DFT results

r²SCAN gives NpO6PtSr2 (C2/m) a nearest neighbours (Np–O) of 1.95 Å, a nearest neighbours (Pt–O) of 2.01 Å and a nearest neighbours (Sr–O) of 2.45 Å.

r2SCAN+rVV10 gives Cu2Fr2Te4Ti (C222) a nearest neighbours (Cu–Te) of 2.62 Å, a nearest neighbours (Ti–Te) of 2.62 Å and a nearest neighbours (Fr–Te) of 3.91 Å.

r²SCAN predicts that MgScSn (Pnma) has a nearest neighbours (Mg–Sn) of 2.84 Å and a nearest neighbours (Sc–Sn) of 3.01 Å.

r2SCAN+U predicts that Cs4Np3O12Pb (Im-3m) has a nearest neighbours (Np–O) of 1.91 Å, a nearest neighbours (Pb–O) of 2.53 Å and a nearest neighbours (Cs–O) of 3.13 Å.

r2SCAN+rVV10 gives Sr2MgAsP (Cmc21) a nearest neighbours (Mg–As) of 2.63 Å, a nearest neighbours (Mg–P) of 2.69 Å and a nearest neighbours (Sr–As) of 3.03 Å.

r²SCAN predicts that Ag4CuF6 (P4/mnc) has a nearest neighbours (Cu–F) of 1.86 Å and a nearest neighbours (Ag–F) of 2.45 Å.

r²SCAN gives SiO2 (P2/c) a nearest neighbours (Si–O) of 1.60 Å.

r²SCAN gives TmZn5 (P63/mmc) a nearest neighbours (Zn–Zn) of 2.44 Å and a nearest neighbours (Tm–Zn) of 3.01 Å.

r²SCAN gives BaF5Ga (P21) a nearest neighbours (Ga–F) of 1.84 Å and a nearest neighbours (Ba–F) of 2.63 Å.

r2SCAN+rVV10 gives C5H3Cl2HgI2N (C2/c) a nearest neighbours (C–H) of 1.08 Å, a nearest neighbours (C–N) of 1.33 Å, a nearest neighbours (C–C) of 1.39 Å, a nearest neighbours (C–Cl) of 1.72 Å, a nearest neighbours (Hg–N) of 2.52 Å and a nearest neighbours (Hg–I) of 2.66 Å.

r²SCAN predicts that Pt4Sb (Imma) has a nearest neighbours (Pt–Pt) of 2.67 Å and a nearest neighbours (Pt–Sb) of 2.72 Å.

r2SCAN+rVV10 gives K4Ce3S8 (R-3m) a nearest neighbours (Ce–S) of 2.73 Å and a nearest neighbours (K–S) of 3.01 Å.